1. FePt4Zn in P4/mmm, (110) surface, 5.8 Å film: GGA-PBEsol electron work function 5.3 eV
2. TiAu2Zn2 in Cmcm, No. 63, (001) face, film thickness 4.3 Å: BEEF-vdW electron work function 4.5 eV